PBE+U predicts that orthorhombic Cs3CuNiO4 (space group Cmcm) has a volume of 20.6 Å³/atom.
GGA-PBE gives tetragonal VAl2Ge (space group P4/mmm) a volume of 15.1 Å³/atom.